Within transition-state theory on r2SCAN+rVV10 (no better than guessing on published processes), the initial uptake of tetrakis(ethylmethylamido)hafnium after the inhibitor 3-hexyne (100 Pa; a full layer wherever it stays) on pristine W(110) compared with an amorphous Si₃N₄ surface carrying 4.3 NH₂ and 4.3 NH groups per nm² (precursor at 10 Pa) (remark: this method missed its lab check on sticking probabilities; first steps on ideal surfaces, not a film's selectivity; one patch of a glass that a learned potential made; the slab has a lower form; this approach missed its lab check on selectivity; uptake on W(110) is rough) is found to have an orders of magnitude by which uptake on W(110) is faster than on Si₃N₄ at 150 °C of -24.1, an orders of magnitude by which uptake on W(110) is faster than on Si₃N₄ at 250 °C of -20.2 and an orders of magnitude by which uptake on W(110) is faster than on Si₃N₄ at 350 °C of -17.3.